Within GFN1-xTB (tight binding), ordered In$_{0.5}$Ga$_{0.5}$N (space group No. 156) is found to have a c$_{44}$ of 31.31 GPa, a ν$_{H}$ of 0.309, a hardness (Vickers, empirical estimate) of 5.688 GPa, a longitudinal wave velocity of the polycrystalline aggregate of 4.813 km s⁻¹, a polycrystalline shear wave velocity of 2.529 km s⁻¹ and a Debye temperature (elastic) of 341.6 K.
Within rigid-ion Morse (force field), CuAlSn$_{2}$O$_{6}$ (space group No. 146) (remark: without LO-TO splitting) is found to have a highest phonon wavenumber at q = 0 (without LO–TO splitting) of 814 1/cm.